Simulation summary

KIO3 in P1; G₀W₀@r²SCAN (with r²SCAN's spin-orbit coupling added); calculated direct bandgap E_g,dir (G0W0 with SOC) 5.34 eV; calculated E_g,dir − E_g (G0W0+SOC) 0.00 eV
WPb₂CaO₆ in #146; G₀W₀@r²SCAN (with r²SCAN's spin-orbit coupling added); calculated direct bandgap E_g,dir (G0W0 with SOC) 3.94 eV; calculated E_g,dir − E_g (G0W0+SOC) 0.23 eV
PbIrRbH₆ in #160; G₀W₀@r²SCAN (with r²SCAN's spin-orbit coupling added); calculated direct bandgap E_g,dir (G0W0 with SOC) 3.45 eV; calculated E_g,dir − E_g (G0W0+SOC) 0.07 eV
ordered Cs₀.₅Rb₀.₂₅K₀.₂₅Br in #166; G₀W₀@r²SCAN (with r²SCAN's spin-orbit coupling added); calculated direct bandgap E_g,dir (G0W0 with SOC) 7.16 eV; calculated E_g,dir − E_g (G0W0+SOC) 0.00 eV
Li₄Si₂B₂O₉ in #1; G₀W₀@r²SCAN; calculated direct bandgap E_g,dir (G0W0 with SOC) 10.00 eV; calculated E_g,dir − E_g (G0W0+SOC) 0.26 eV
SnCsIF₂ in #8; G₀W₀@r²SCAN (with r²SCAN's spin-orbit coupling added); calculated direct bandgap E_g,dir (G0W0 with SOC) 5.76 eV; calculated E_g,dir − E_g (G0W0+SOC) 0.22 eV
Nb₂BiLaO₈ in #5; G₀W₀@r²SCAN (with r²SCAN's spin-orbit coupling added); calculated direct bandgap E_g,dir (G0W0 with SOC) 4.31 eV; calculated E_g,dir − E_g (G0W0+SOC) 0.12 eV
ScNa₂IO₆ in #148; G₀W₀@r²SCAN (with r²SCAN's spin-orbit coupling added); calculated direct bandgap E_g,dir (G0W0 with SOC) 5.28 eV; calculated E_g,dir − E_g (G0W0+SOC) 0.09 eV
BiCaO₂Br in #63; G₀W₀@r²SCAN (with r²SCAN's spin-orbit coupling added); calculated direct bandgap E_g,dir (G0W0 with SOC) 4.93 eV; calculated E_g,dir − E_g (G0W0+SOC) 0.12 eV
KBO₂ in #167; G₀W₀@r²SCAN; calculated direct bandgap E_g,dir (G0W0 with SOC) 7.75 eV; calculated E_g,dir − E_g (G0W0+SOC) 0.00 eV
LiCs₂PO₄ in #36; G₀W₀@r²SCAN (with r²SCAN's spin-orbit coupling added); calculated direct bandgap E_g,dir (G0W0 with SOC) 7.99 eV; calculated E_g,dir − E_g (G0W0+SOC) 0.01 eV
Zn₂Ba₃As₂O₂ in #166; G₀W₀@r²SCAN (with r²SCAN's spin-orbit coupling added); calculated direct bandgap E_g,dir (G0W0 with SOC) 1.54 eV; calculated E_g,dir − E_g (G0W0+SOC) 0.01 eV